Computed values

Nitrogen substituting for carbon paired with titanium substituting for silicon (N_C–Ti_Si) in 4H-silicon carbide [P63mc] (4H polytype, charge 0, spin 1/2, on the hexagonal site of C and the quasi-cubic site of Si, about Cs symmetry, nucleus: Si with 4 C at 1.85 to 1.91 Å, 3.22 Å from the atom with the most spin) was studied in r2SCAN on HSE06 geometries, where its ∫(ρ↑ − ρ↓) dV over the atom's Voronoi cell equals 0.014 electrons.

Within DD-PBE0 on HSE06 geometries, scandium substituting for hafnium paired with zirconium substituting for hafnium (Sc_Hf–Zr_Hf) in ferroelectric orthorhombic hafnium oxide (charge 0, spin 1/2, about C1 symmetry, nucleus: Hf with 7 O at 2.03 to 2.24 Å, 2.24 Å from the atom with the most spin) (remark: the electron may be partly the host's own) is found to have a ∫(ρ↑ − ρ↓) dV over the atom's Voronoi cell of -0.010 electrons.